Calculated properties

formula  case  method  result
β-Si3N4  C_N center, charge +1, C3 symmetry  DFT-r2SCAN  bond length C-N (at the defect) 1.729 Å; net spin moment 0 μB
baddeleyite-type HfO2  N_O-C_O, charge +2, at a 3-fold site of O, C1 symmetry  PBEsol at r2SCAN's lattice  bond length C-N (at the defect) 1.246 Å